Calculations on a C atom (in CO; bonded to O, and to 4 W of the surface) of reacted CO2 (split into CO (on W) and O (on W)) on bare W(110) (coverage 0.88 per nm²) with r2SCAN+rVV10 (remark: other products may be lower) yield a d(C–O) of 1.26 angstrom, a minimum C–W bond distance to the substrate of 1.99 angstrom, a d_max(C–W) to the surface of 2.70 angstrom and a vertical position with respect to the top non-H surface atom prior to adsorption of 1.4 angstrom.
With r2SCAN+rVV10, we obtain for a C atom (in a molecule with no bond to the surface; bonded to O and W; one of 6 alike) of intact adsorbed W(CO)6 on a-SiO2 (4.1 OH/nm²) (adsorbate coverage of 0.69 per nm²) (remark: one small patch, and a learned potential made the glass; the surface is metastable, as it has a lower form) a d(C–O) of 1.14 angstrom, a d(C–W) of 2.06 angstrom and a vertical position with respect to the top non-H surface atom prior to adsorption of -1.2 angstrom.
With PBEsol at r2SCAN's lattice, we obtain for the (S_O + C_O) complex in baddeleyite-type hafnium oxide (net charge +2, oxygen site of coordination number 3, defect symmetry C1) (remark: the structure may be metastable in r2SCAN) a carbon–oxygen bond distance in the defect center of 1.504 angstrom.